First-principles data

HSE06 gives SnGe2 [Imma] (remark: doubtful: it includes the strain energy of another functional's geometry) an E_f of 0.06 eV per atom.